Simulation summary

Within r2SCAN, ScBeSiP (P4/nmm, No. 129) is found to have a net magnetic moment of 0.0 μB per atom.
Within PBE, V$_{2}$CAs MAX phase is found to have a net magnetic moment of 0.0 μB per atom.
Within PBE, V$_{2}$C (Pbcn, No. 60) is found to have a net magnetic moment of 0.0 μB per atom.
CrV$_{2}$SbO$_{8}$ (C2/m, No. 12) was studied in r²SCAN+U, where its net magnetic moment equals 0.4 μB per atom.
Rb$_{2}$Cu$_{2}$TiSe$_{4}$ (P4$_{2}$/mcm, No. 132) was studied in PBE, where its net magnetic moment equals 0.0 μB per atom.
Cs$_{2}$TlAlH$_{6}$ (Fm-3m, No. 225) was studied in r2SCAN, where its net magnetic moment equals 0.0 μB per atom.
Within r2SCAN, TiCoB (P-62m, No. 189) is found to have a net magnetic moment of 0.0 μB per atom.
NaPbBrF$_{2}$ (Cmcm, No. 63) was studied in r²SCAN+rVV10, where its net magnetic moment equals 0.0 μB per atom.